Calculated properties

With r²SCAN, we obtain for Si-site Co at the symmetric tilt grain boundary with (112) boundary plane and [1-10] tilt axis in C11b MoSi2 (Γ = 1/0.82 atoms/nm²) (remark: not checked against measurements; the solute relaxes over 1 Å off that site) a minimum segregation energy over all sites, relative to a substitutional site in bulk MoSi2 (negative if bound) of -1.10 eV.